SnPb2CGe2 in I-4m2, +5.4% shear, axes [001] and [110] by r2SCAN => lowest q = 0 optical phonon frequency ν_opt (minus sign if imaginary) 39.67 cm⁻¹
La2NiZn in Amm2 by HSE06 => lowest q = 0 optical phonon frequency ν_opt (minus sign if imaginary) 39.43 cm⁻¹
Rh2PdSi2 in P4/mbm by PBEsol => lowest q = 0 optical phonon frequency ν_opt (minus sign if imaginary) 47.91 cm⁻¹, phonon-limited basal-plane resistivity at room temperature 22.19 μΩ·cm, phonon-induced electrical resistivity in the c direction at room temperature 12.46 μΩ·cm, λep 0.331, electron mean free path λ (300 K) 8.386 nm
Sc2HfAu in P4/mmm, in the Sc2HfCu lattice by r2SCAN => lowest q = 0 optical phonon frequency ν_opt (minus sign if imaginary) 85.92 cm⁻¹
Zr3S2Se4 in R3, +2% strain along the [0001] axis, no transverse cell relaxation by HSE06+D3 => lowest q = 0 optical phonon frequency ν_opt (minus sign if imaginary) 64.39 cm⁻¹
LaAuTe in P4/nmm by PET-OMat-S (machine-learned potential) => lowest q = 0 optical phonon frequency ν_opt (minus sign if imaginary) 30.12 cm⁻¹
GaY2BP4 in Pm, on the lattice of GaIn2BP4 by r2SCAN => lowest q = 0 optical phonon frequency ν_opt (minus sign if imaginary) 34.68 cm⁻¹
Ti2GeC in R3m by MACE-MPA-0 (machine-learned potential) => lowest q = 0 optical phonon frequency ν_opt (minus sign if imaginary) 105.3 cm⁻¹
CaYCuZn in F-43m by PET-OMat-S (machine-learned potential) => lowest q = 0 optical phonon frequency ν_opt (minus sign if imaginary) 75.91 cm⁻¹
Rb2HgGeSe4 in I-42m, -1.5% (100) biaxial strain by r2SCAN => lowest q = 0 optical phonon frequency ν_opt (minus sign if imaginary) 32.26 cm⁻¹, average high-frequency dielectric constant 5.329, orientationally averaged refractive index in the long-wavelength limit 2.308
Ti2RuSi2 in Immm, +0.8% (001) biaxial strain by PBEsol => lowest q = 0 optical phonon frequency ν_opt (minus sign if imaginary) 147.0 cm⁻¹
CrBiO4 in C2/c by PET-OMat-S (machine-learned potential) => lowest q = 0 optical phonon frequency ν_opt (minus sign if imaginary) 46.22 cm⁻¹
In4GeBi2S in I-42m by PET-MAD-S 1.6 (machine-learned potential) => lowest q = 0 optical phonon frequency ν_opt (minus sign if imaginary) 40.00 cm⁻¹
AgHg2AlSe3S in Cm by PET-OMat-S+D3(BJ) (machine-learned potential) => lowest q = 0 optical phonon frequency ν_opt (minus sign if imaginary) 18.39 cm⁻¹
CsK2I3 in P-3m1 by PET-MAD-S 1.6+D3(BJ) (machine-learned potential) => lowest q = 0 optical phonon frequency ν_opt (minus sign if imaginary) 41.86 cm⁻¹
ordered GaP0.25As0.5Sb0.25 in I-4, ε_[110] = -2%, uniaxial by r2SCAN => lowest q = 0 optical phonon frequency ν_opt (minus sign if imaginary) 78.07 cm⁻¹